Simulation summary

## monolayer SnSe (SnS type), at -4% biaxial strain, uniform polarization reversal at fixed lattice, s is the path length over all atoms
r2SCAN+rVV10 results
remark: not checked against measurements
ΔE at s = 0.06 Å relative to the starting configuration: 2.8 meV per 4-atom cell
ΔE at s = 0.14 Å relative to the starting configuration: 10.6 meV per 4-atom cell
ΔE at s = 0.21 Å relative to the starting configuration: 18.4 meV per 4-atom cell
ΔE at s = 0.27 Å relative to the starting configuration: 21.2 meV per 4-atom cell
ΔE at s = 0.34 Å relative to the starting configuration: 21.2 meV per 4-atom cell